{"compound": "clean W(110)", "system": "reaction Hf(NMe2)4 → C8H23HfN4* + H* (by C-H scission; Hf(NMe2)4 = tetrakis(dimethylamido)hafnium) at a full inhibitor layer of methanethiol (bound by MeSH → CH3S* + ½ H2; 8.1 per nm²), less one molecule per cell,, 1.48 nm² supercell, gas pressure 10 Pa", "method": "transition-state theory on rev-vdW-DF2//r2SCAN+rVV10", "remark": "not checked against measurements; a product has no bond to the surface, and might desorb; an unconfirmed saddle; the reference layer relaxed to a lower form; with estimated vibrations", "log k_b (base 10, backward reaction, s⁻¹) at 250 °C": -3.8}